Task: estimate the revTPSS result for Zr2Al in I4/mmm.
Answer: density of states N(E) averaged over approximately E_F ± 0.2 eV 0.829 states/eV per atom and Fermi velocity averaged over the Fermi surface 3.734 10⁵ m/s

Q: What does DFT-PBEsol give for SnGeSi in P-3m1?
A: The density of states N(E) averaged over approximately E_F ± 0.2 eV is 0.057 states/eV per atom.

Q: What does DFT (r2SCAN) give for Fe2Co3Ge in P-3m1 (-1% uniaxial deformation along [0001])?
A: The density of states N(E) averaged over approximately E_F ± 0.2 eV is 0.228 states/eV per atom, the spin polarization near the Fermi level is 29.05 %, the maximum spin magnetic moment on a single atom is 3.146 Bohr magnetons, the strain-induced change in total energy is 1.278 meV per atom and the σ (uniaxial, tension positive) is -3.551 GPa.

Q: What does DFT-PBEsol give for MgYAl4 in Immm?
A: The density of states N(E) averaged over approximately E_F ± 0.2 eV is 0.368 states/eV per atom, the Voigt–Reuss–Hill shear modulus is 50.46 GPa, the isotropic Young's modulus in the Voigt–Reuss–Hill (VRH) scheme is 121.5 GPa, the unscreened plasma energy averaged over polarisation directions is 4.773 eV, the (ρλ)_avg over directions is 15.63 10⁻¹⁶ Ω m² and the Poisson's ratio (Voigt–Reuss–Hill average) is 0.204.

Q: What does DFT (r2SCAN) give for YTaAs in I4/mmm?
A: The density of states N(E) averaged over approximately E_F ± 0.2 eV is 0.562 states/eV per atom.

Task: estimate the DFT-PBEsol result for Ta7Ir in Pm-3.
Answer: density of states N(E) averaged over approximately E_F ± 0.2 eV 0.850 states/eV per atom, Voigt–Reuss–Hill shear modulus 94.37 GPa, isotropic Young's modulus in the Voigt–Reuss–Hill (VRH) scheme 249.4 GPa, C11 395.1 GPa, C12 152.0 GPa and C44 79.62 GPa

Task: estimate the HISS result for TiPtAl2 in Fm-3m.
Answer: density of states N(E) averaged over approximately E_F ± 0.2 eV 0.273 states/eV per atom, spin polarization near the Fermi level 64.38 % and maximum spin magnetic moment on a single atom 1.757 Bohr magnetons

Task: estimate the DFT-PBEsol result for Zr2PtCuAl4 in Amm2.
Answer: density of states N(E) averaged over approximately E_F ± 0.2 eV 0.553 states/eV per atom, Voigt–Reuss–Hill shear modulus 66.58 GPa, isotropic Young's modulus in the Voigt–Reuss–Hill (VRH) scheme 171.9 GPa, Poisson's ratio (Voigt–Reuss–Hill average) 0.291, longitudinal sound velocity v_l (polycrystalline) 5.704 km s⁻¹ and aggregate shear-wave velocity V_S 3.099 km s⁻¹

Q: What does WC give for dicobalt carbide in Pnnm (-0.75% (001) biaxial strain)?
A: The density of states N(E) averaged over approximately E_F ± 0.2 eV is 0.929 states/eV per atom.

Task: estimate the r²SCAN+rVV10 result for AgPt3 in Pmmm.
Answer: density of states N(E) averaged over approximately E_F ± 0.2 eV 1.188 states/eV per atom and Fermi velocity averaged over the Fermi surface 3.147 10⁵ m/s

Q: What does hybrid DFT (HSE06) give for TaTiMo2P4 in Pmm2?
A: The density of states N(E) averaged over approximately E_F ± 0.2 eV is 0.253 states/eV per atom, the Voigt–Reuss–Hill shear modulus is 141.8 GPa, the isotropic Young's modulus in the Voigt–Reuss–Hill (VRH) scheme is 348.0 GPa, the Poisson's ratio (Voigt–Reuss–Hill average) is 0.228, the longitudinal sound velocity v_l (polycrystalline) is 7.217 km s⁻¹ and the aggregate shear-wave velocity V_S is 4.286 km s⁻¹.

Task: estimate the PBEsol+SOC result for C40 tantalum digermanide (shear strain of +2.25% between the [0001] and [1-100] directions).
Answer: density of states N(E) averaged over approximately E_F ± 0.2 eV 0.369 states/eV per atom

Q: What does optB88-vdW give for TiRu2IrAl2 in Cmmm?
A: The density of states N(E) averaged over approximately E_F ± 0.2 eV is 0.351 states/eV per atom.

Q: What does rev-vdW-DF2 give for hafnium(IV) telluride in P63mc (+2% (0001) biaxial strain)?
A: The density of states N(E) averaged over approximately E_F ± 0.2 eV is 0.275 states/eV per atom, the strain-induced change in total energy is 5.488 meV per atom and the ⟨σ_∥⟩ (tension positive) is 1.542 GPa.

Task: estimate the DFT-PBEsol result for YCu2GeAs in I4mm (on the lattice of YRu2GeAs) (remark: doubtful).
Answer: density of states N(E) averaged over approximately E_F ± 0.2 eV 0.440 states/eV per atom

Q: What does LAK give for zirconium diantimonide in I4/mcm?
A: The density of states N(E) averaged over approximately E_F ± 0.2 eV is 0.205 states/eV per atom.

Q: What does SOGGA give for Zr2AgAuZn2 in P-6m2 (at 2.5 GPa)?
A: The density of states N(E) averaged over approximately E_F ± 0.2 eV is 0.507 states/eV per atom.

Q: What does HISS give for Ba2Cu3Se5 in Cmmm?
A: The density of states N(E) averaged over approximately E_F ± 0.2 eV is 0.204 states/eV per atom.

Task: estimate the BEEF-vdW result for CaLiScIn in F-43m.
Answer: density of states N(E) averaged over approximately E_F ± 0.2 eV 0.716 states/eV per atom and Fermi velocity averaged over the Fermi surface 3.140 10⁵ m/s

Q: What does hybrid DFT (HSE06) give for MnCo3Ga4 in P4/mmm?
A: The density of states N(E) averaged over approximately E_F ± 0.2 eV is 0.295 states/eV per atom, the spin polarization near the Fermi level is -27.47 % and the maximum spin magnetic moment on a single atom is 4.262 Bohr magnetons.

Q: What does TPSS give for MoPt2Ag in P4/mmm?
A: The density of states N(E) averaged over approximately E_F ± 0.2 eV is 0.555 states/eV per atom and the Fermi velocity averaged over the Fermi surface is 5.197 10⁵ m/s.

Q: What does LDA (VWN) give for Mn3SnGe2 in P6/mmm?
A: The density of states N(E) averaged over approximately E_F ± 0.2 eV is 0.567 states/eV per atom, the spin polarization near the Fermi level is -15.21 % and the maximum spin magnetic moment on a single atom is 1.985 Bohr magnetons.

Task: estimate the r²SCAN+rVV10 result for SrCa2Al in P4/mmm.
Answer: density of states N(E) averaged over approximately E_F ± 0.2 eV 0.821 states/eV per atom and Fermi velocity averaged over the Fermi surface 4.486 10⁵ m/s

Task: estimate the hybrid DFT (HSE06) result for CaLaAgGa in F-43m (using the CaLaCuGa cell parameters).
Answer: density of states N(E) averaged over approximately E_F ± 0.2 eV 0.514 states/eV per atom and Fermi velocity averaged over the Fermi surface 5.216 10⁵ m/s

Task: estimate the vdW-DF3-opt1 result for Pd2Cd5Cu in Cmmm.
Answer: density of states N(E) averaged over approximately E_F ± 0.2 eV 0.314 states/eV per atom

Q: What does optB88-vdW give for V6WPt in I4/mmm?
A: The density of states N(E) averaged over approximately E_F ± 0.2 eV is 0.747 states/eV per atom.

Q: What does MS2 give for CaNiAgSi2 in I-4m2?
A: The density of states N(E) averaged over approximately E_F ± 0.2 eV is 0.526 states/eV per atom.

Task: estimate the WC result for hexagonal magnesium diboride.
Answer: density of states N(E) averaged over approximately E_F ± 0.2 eV 0.236 states/eV per atom and Fermi velocity averaged over the Fermi surface 8.356 10⁵ m/s

Q: What does LAK give for MgYInCu in F-43m?
A: The density of states N(E) averaged over approximately E_F ± 0.2 eV is 0.323 states/eV per atom and the Fermi velocity averaged over the Fermi surface is 8.212 10⁵ m/s.

Q: What does MS1 give for TiW2 in Fd-3m?
A: The density of states N(E) averaged over approximately E_F ± 0.2 eV is 0.429 states/eV per atom and the energy relative to the P-3m1 phase is 76.48 meV per atom.

Q: What does DFT (LDA) give for Lu3C in Immm?
A: The density of states N(E) averaged over approximately E_F ± 0.2 eV is 1.087 states/eV per atom and the Fermi velocity averaged over the Fermi surface is 2.377 10⁵ m/s.

Q: What does OFR2 give for Ni4BC in P4/mmm?
A: The density of states N(E) averaged over approximately E_F ± 0.2 eV is 0.245 states/eV per atom.